DFT results

Q: What does r2SCAN give for Ni2Pd3Au2O8 (space group No. 2) (remark: the magnetic order is undecided)?
A: The magnetization M is 0.13 μB per atom.

Q: What does PBE give for La2Rh9B6 (space group No. 191)?
A: The magnetization M is 0.00 μB per atom.